Simulation summary

LDA predicts that Zr2SeTe3 (P3m1) has a computed bandgap of 0.00 eV.
r²SCAN+D3(BJ) predicts that a 2D sheet of Bi2S3 (bismuth(III) sulfide) (2L, θ = 0°, S aligned over a deeper S atom) has a computed bandgap of 1.01 eV.